Simulation summary

Within r²SCAN+rVV10 shifted to the HSE06 gap, Bi3B5O12 (#62) is found to have a photon energy hν at the 1 per micron onset of direct absorption of 5.06 eV, a calculated onset–gap separation (E_onset − E_gap) of 0.37 eV, a photon energy hν at the 10 per micron onset of direct absorption of 5.73 eV, an α at 589 nm (direct transitions only) of 0.00 per μm and an ideal solar cell efficiency for a 0.5 μm thick absorber with direct absorption only of 0.0 %.
Rb2PaCl4F2 (#12) was studied in r²SCAN+rVV10 shifted to the HSE06 gap, where its photon energy hν at the 1 per micron onset of direct absorption equals 4.45 eV, its calculated onset–gap separation (E_onset − E_gap) equals 1.11 eV, its photon energy hν at the 10 per micron onset of direct absorption equals 7.09 eV, its α at 589 nm (direct transitions only) equals 0.00 per μm and its ideal solar cell efficiency for a 0.5 μm thick absorber with direct absorption only equals 0.1 %.
Within r²SCAN+rVV10 shifted to the HSE06 gap, Cs4CeAc3S8 (R-3m) is found to have a photon energy hν at the 1 per micron onset of direct absorption of 5.18 eV, a calculated onset–gap separation (E_onset − E_gap) of 2.00 eV, a photon energy hν at the 10 per micron onset of direct absorption of 5.32 eV, an α at 589 nm (direct transitions only) of 0.00 per μm and an ideal solar cell efficiency for a 0.5 μm thick absorber with direct absorption only of 0.5 %.
RbKAg2Br4 (#23) was studied in r²SCAN+rVV10 shifted to the HSE06 gap, where its photon energy hν at the 1 per micron onset of direct absorption equals 3.39 eV, its calculated onset–gap separation (E_onset − E_gap) equals 0.81 eV, its photon energy hν at the 10 per micron onset of direct absorption equals 4.02 eV, its α at 589 nm (direct transitions only) equals 0.00 per μm and its ideal solar cell efficiency for a 0.5 μm thick absorber with direct absorption only equals 1.3 %.
YAcO2Se (#99) was studied in r²SCAN shifted to the HSE06 gap, where its photon energy hν at the 1 per micron onset of direct absorption equals 4.19 eV, its calculated onset–gap separation (E_onset − E_gap) equals 0.16 eV, its photon energy hν at the 10 per micron onset of direct absorption equals 4.68 eV, its α at 589 nm (direct transitions only) equals 0.00 per μm and its ideal solar cell efficiency for a 0.5 μm thick absorber with direct absorption only equals 0.0 %.
TlNdBr4 (#15) was studied in r²SCAN+rVV10 shifted to the HSE06 gap (remark: 4f levels left out), where its photon energy hν at the 1 per micron onset of direct absorption equals 4.62 eV, its calculated onset–gap separation (E_onset − E_gap) equals 0.16 eV, its photon energy hν at the 10 per micron onset of direct absorption equals 4.69 eV, its α at 589 nm (direct transitions only) equals 0.00 per μm and its ideal solar cell efficiency for a 0.5 μm thick absorber with direct absorption only equals 0.0 %.
KCaAsO4 (Cmcm) was studied in r²SCAN shifted to the HSE06 gap, where its photon energy hν at the 1 per micron onset of direct absorption equals 6.31 eV, its calculated onset–gap separation (E_onset − E_gap) equals 0.55 eV, its photon energy hν at the 10 per micron onset of direct absorption equals 6.89 eV, its α at 589 nm (direct transitions only) equals 0.00 per μm and its ideal solar cell efficiency for a 0.5 μm thick absorber with direct absorption only equals 0.0 %.
K3FeCl5 (I422) was studied in r²SCAN+U+rVV10 shifted to the HSE06 gap, where its photon energy hν at the 1 per micron onset of direct absorption equals 3.93 eV, its calculated onset–gap separation (E_onset − E_gap) equals 0.25 eV, its photon energy hν at the 10 per micron onset of direct absorption equals 5.85 eV, its α at 589 nm (direct transitions only) equals 0.00 per μm and its ideal solar cell efficiency for a 0.5 μm thick absorber with direct absorption only equals 0.1 %.
C7H7BrO (P21) was studied in r²SCAN+rVV10 shifted to the HSE06 gap, where its photon energy hν at the 1 per micron onset of direct absorption equals 4.89 eV, its calculated onset–gap separation (E_onset − E_gap) equals 0.36 eV, its photon energy hν at the 10 per micron onset of direct absorption equals 4.93 eV, its α at 589 nm (direct transitions only) equals 0.00 per μm and its ideal solar cell efficiency for a 0.5 μm thick absorber with direct absorption only equals 0.0 %.
Within r²SCAN shifted to the HSE06 gap, Rb3Dy2ErO6 (C2/m) (remark: 4f levels left out) is found to have a photon energy hν at the 1 per micron onset of direct absorption of 5.27 eV, a calculated onset–gap separation (E_onset − E_gap) of 0.18 eV, a photon energy hν at the 10 per micron onset of direct absorption of 5.57 eV, an α at 589 nm (direct transitions only) of 0.00 per μm and an ideal solar cell efficiency for a 0.5 μm thick absorber with direct absorption only of 0.0 %.
Li3Sr2C6O6N6F (P63/m) was studied in r²SCAN shifted to the HSE06 gap, where its photon energy hν at the 1 per micron onset of direct absorption equals 5.60 eV, its calculated onset–gap separation (E_onset − E_gap) equals 0.14 eV, its photon energy hν at the 10 per micron onset of direct absorption equals 6.13 eV, its α at 589 nm (direct transitions only) equals 0.00 per μm and its ideal solar cell efficiency for a 0.5 μm thick absorber with direct absorption only equals 0.0 %.
BaSr2PbO5 (#71) was studied in r²SCAN shifted to the HSE06 gap, where its photon energy hν at the 1 per micron onset of direct absorption equals 3.46 eV, its calculated onset–gap separation (E_onset − E_gap) equals 0.41 eV, its photon energy hν at the 10 per micron onset of direct absorption equals 4.22 eV, its α at 589 nm (direct transitions only) equals 0.00 per μm and its ideal solar cell efficiency for a 0.5 μm thick absorber with direct absorption only equals 1.3 %.